{"formula": "surplus Mo atom in BPSG with three B and two P atoms per 14 Si atoms", "case": "in the 0 charge state, mean over the most stable site of each cell", "xc": "r2SCAN", "remark": "this method missed its lab check; the glass is a bond-switching model", "distance from Mo to its nearest neighbor [Å]": 1.67}
{"formula": "hexagonal La2O3", "sg": "P-3m1", "case": "Al on La's site next to a vacancy of O, charge -2, spin 1, on the O site with 4 La at a mean 2.39 Å, about C1 symmetry, nucleus: Al with 3 O at 1.83 to 1.86 Å, part of the defect, 3.91 Å from the atom with the most spin", "xc": "r2SCAN on HSE06 geometries", "remark": "the ground state is unsure; probably depends on the cell's size", "²⁷Al quadrupolar coupling constant [MHz]": 8.41, "∫(ρ↑ − ρ↓) dV over the atom's Voronoi cell [electrons]": 0.002}
{"formula": "cubic boron nitride", "case": "boron antisite on the nitrogen site (BN), charge +1, spin 1/2, about Cs symmetry, nucleus: N with 4 B at 1.55 to 1.57 Å, 2.54 Å from the atom with the most spin, mean of 2 alike", "xc": "HSE06", "remark": "the ground state is unsure", "principal component of A(¹⁴N) with the smallest absolute value [MHz]": 4.53, "intermediate-magnitude principal value of the ¹⁴N hyperfine tensor [MHz]": 4.60, "¹⁴N HFC tensor principal value of greatest magnitude [MHz]": 12.0, "core spin-polarisation contribution to the ¹⁴N Fermi contact term [MHz]": -2.23}
{"formula": "zinc-blende GaP", "sg": "F-43m", "case": "Ti on Ga's site, charge -1, spin 1, about Td symmetry, nucleus: Ti with 4 P at 2.45 Å, part of the defect and with the most spin", "xc": "r2SCAN on HSE06 geometries", "remark": "not checked against measurements", "⁴⁷Ti QCC [MHz]": 0.00}
{"formula": "OH-terminated m-HfO2(001) (7.6 bridging OH nm⁻²)", "case": "Zr atom (in C8H26N4Zr; bonded to 4 N, and to 2 O of the surface) of reacted Zr(NMe2)4 (turned into C8H26N4Zr (with H2 from the slab, on O)), surface coverage 0.95 nm⁻²", "xc": "HSE06 ΔSCF on r2SCAN+rVV10 geometries", "remark": "not checked against measurements; other products may be lower; less sure for a transition metal in a compound", "CLS of Zr 3d5/2 relative to Zr coordinated to 4 N in Zr(NMe2)4 vapour [eV]": 1.28}
{"formula": "the transition state of the gas-phase reaction HfCp2Cl2 + Si(NH2)4 → Hf(NH2)CpCl2 + Si(NH2)3(cyclo[CHCHCHCHCH])", "case": "singlet path; second reactant: a molecular model of an amino group; surface modeled: silicon nitride", "xc": "ωB97X-D3(BJ)", "remark": "another of the model's groups binds in the highest saddle, which may lie too low", "imaginary frequency magnitude [cm⁻¹]": 142, "length of the additional Hf-Si bond between the two reactants [Å]": 2.95, "Mayer bond order of the extra hafnium–silicon bond connecting the two reactant fragments": 0.15, "length of the additional Hf-N bond between the two reactants [Å]": 2.32, "Mayer bond order of the extra hafnium–nitrogen bond connecting the two reactant fragments": 0.56, "sum of Hirshfeld charges on the atoms of the first reactant [e]": -0.20}
{"formula": "the product complex of the gas-phase ligand exchange Pt(acac)2 + Al(CH3)2Cl → Pt(acac)Cl + Al(acac)(CH3)2", "case": "singlet; acac: acetylacetonate", "xc": "PBE0-D3(BJ)//ωB97X-D3(BJ)", "remark": "not checked against measurements", "relative enthalpy at 298 K (vs. separated reactants) [kJ/mol]": -139.0}
{"formula": "an As vacancy near the interface of Al2O3 on Ga-terminated GaAs(001)", "case": "1.7 Å into the GaAs from interface 1, the upper cation-terminated (001) face of GaAs against Al2O3", "xc": "TASK", "remark": "one site in one model; one charge is only metastable; the defect moves or rebonds away from this site; includes a wider rearrangement of the stack; a lower state of another sort isn't counted; the same calculation in HSE06 missed its lab check", "defect transition level (+2/+1) above EV of GaAs [eV]": -0.29}